1. Zn4S2SeTe in P3m1: GLLB-SC m_h* (harmonic average over directions) 0.320 m_e
2. ordered MoNiGe1.5Si0.5 in Pm: DFT-r2SCAN mean Mo-site bond distance (CN = 12) 2.786 angstrom
3. Sr2SnO2S2 in C2/m: WC theoretical electronic band gap 2.21 eV
4. CsTiI3 in P63/mmc, +2% biaxial strain in the (10-10) plane, other dimensions held: DFT (LDA) magnetization M 0.28 μB/atom